Ba₂Gd(CO₃)₂F₃ (Pbcn) was studied in DFT (r2SCAN), where its mean force-constant self-term for Ba equals 105 N/m, its mean force-constant self-term for Gd equals 241 N/m, its mean force-constant self-term for C equals 897 N/m, its mean force-constant self-term for O equals 388 N/m and its mean force-constant self-term for F equals 71 N/m. Sr₆GaN₅ (P6₃/mcm) was studied in DFT (r2SCAN), where its mean force-constant self-term for Sr equals 103 N/m, its mean force-constant self-term for Ga equals 279 N/m and its mean force-constant self-term for N equals 122 N/m. Ag5(PO4)Se (P4/nmm) was studied in DFT (r2SCAN), where its mean force-constant self-term for Ag equals 66 N/m, its mean force-constant self-term for P equals 889 N/m, its mean force-constant self-term for O equals 294 N/m and its mean force-constant self-term for Se equals 94 N/m. manganese cordierite Mn₂Al₄Si₅O₁₈ was studied in r²SCAN+U, where its mean force-constant self-term for Mn equals 145 N/m, its mean force-constant self-term for Al equals 471 N/m, its mean force-constant self-term for Si equals 768 N/m and its mean force-constant self-term for O equals 358 N/m. Within DFT (r2SCAN), Mo₉Se₁₁ (P6₃/m) is found to have a mean force-constant self-term for Mo of 235 N/m and a mean force-constant self-term for Se of 130 N/m. wolframite-type scandium niobate (P2/c) was studied in DFT (r2SCAN), where its mean force-constant self-term for Sc equals 224 N/m, its mean force-constant self-term for Nb equals 498 N/m and its mean force-constant self-term for O equals 216 N/m. AuBrF6 (P21) was studied in r²SCAN+rVV10, where its mean force-constant self-term for Au equals 554 N/m, its mean force-constant self-term for Br equals 357 N/m and its mean force-constant self-term for F equals 144 N/m. Within r²SCAN+rVV10, BaCuAsS₄ (I4̄) is found to have a mean force-constant self-term for Ba of 64 N/m, a mean force-constant self-term for Cu of 78 N/m, a mean force-constant self-term for As of 262 N/m and a mean force-constant self-term for S of 123 N/m. Within DFT (r2SCAN), WNi4 (I4/m) is found to have a mean force-constant self-term for W of 236 N/m and a mean force-constant self-term for Ni of 164 N/m. full-Heusler Ni₂ZrIn was studied in DFT (r2SCAN), where its mean force-constant self-term for Ni equals 65 N/m, its mean force-constant self-term for Zr equals 161 N/m and its mean force-constant self-term for In equals 148 N/m. Tm2OS2 (P21/c) was studied in DFT (r2SCAN), where its mean force-constant self-term for Tm equals 179 N/m, its mean force-constant self-term for O equals 185 N/m and its mean force-constant self-term for S equals 120 N/m. Within r²SCAN+U, AgNiAlF6 (P-31c) is found to have a mean force-constant self-term for Ag of 53 N/m, a mean force-constant self-term for Ni of 245 N/m, a mean force-constant self-term for Al of 383 N/m and a mean force-constant self-term for F of 143 N/m. PtS (P42/m) was studied in DFT (r2SCAN), where its mean force-constant self-term for Pt equals 237 N/m and its mean force-constant self-term for S equals 253 N/m. brownmillerite-type dicalcium ferrite was studied in r²SCAN+U, where its mean force-constant self-term for Ca equals 126 N/m, its mean force-constant self-term for Fe equals 297 N/m and its mean force-constant self-term for O equals 177 N/m. CsPbPO₄ (Pnma) was studied in DFT (r2SCAN), where its mean force-constant self-term for Cs equals 38 N/m, its mean force-constant self-term for Pb equals 116 N/m, its mean force-constant self-term for P equals 943 N/m and its mean force-constant self-term for O equals 288 N/m. BaAgAuS2 (Cmme) was studied in DFT (r2SCAN), where its mean force-constant self-term for Ag equals 30 N/m, its mean force-constant self-term for Ba equals 50 N/m, its mean force-constant self-term for Au equals 112 N/m and its mean force-constant self-term for S equals 94 N/m. Rb₂(N₃)I (P4/mbm) was studied in r²SCAN+rVV10, where its mean force-constant self-term for Rb equals 31 N/m, its mean force-constant self-term for N equals 673 N/m and its mean force-constant self-term for I equals 30 N/m. Within DFT (r2SCAN), RbSm₂CuS₄ (Cmcm) is found to have a mean force-constant self-term for Rb of 39 N/m, a mean force-constant self-term for Sm of 128 N/m, a mean force-constant self-term for Cu of 55 N/m and a mean force-constant self-term for S of 106 N/m. LaRh₂B₂C (I4/mmm) was studied in DFT (r2SCAN), where its mean force-constant self-term for La equals 109 N/m, its mean force-constant self-term for Rh equals 199 N/m, its mean force-constant self-term for B equals 205 N/m and its mean force-constant self-term for C equals 321 N/m. Within r²SCAN+rVV10, C₅H₉N₂O₈Tm (C222₁) is found to have a mean force-constant self-term for N of 899 N/m, a mean force-constant self-term for H of 235 N/m, a mean force-constant self-term for Tm of 257 N/m, a mean force-constant self-term for C of 939 N/m and a mean force-constant self-term for O of 434 N/m. Sr2PdPtO6 (R-3) was studied in DFT (r2SCAN), where its mean force-constant self-term for Sr equals 129 N/m, its mean force-constant self-term for Pd equals 400 N/m, its mean force-constant self-term for Pt equals 499 N/m and its mean force-constant self-term for O equals 167 N/m. Gd4Ru6O19 (I23) was studied in DFT (r2SCAN), where its mean force-constant self-term for Gd equals 106 N/m, its mean force-constant self-term for Ru equals 559 N/m and its mean force-constant self-term for O equals 209 N/m. Within DFT (r2SCAN), Pb₃Zn₃WO₆(PO₄)₂ (P321) is found to have a mean force-constant self-term for Pb of 95 N/m, a mean force-constant self-term for Zn of 179 N/m, a mean force-constant self-term for W of 573 N/m, a mean force-constant self-term for P of 957 N/m and a mean force-constant self-term for O of 272 N/m. Within r²SCAN+rVV10, ZrTiS4 (P2/m) is found to have a mean force-constant self-term for Zr of 178 N/m, a mean force-constant self-term for Ti of 129 N/m and a mean force-constant self-term for S of 129 N/m.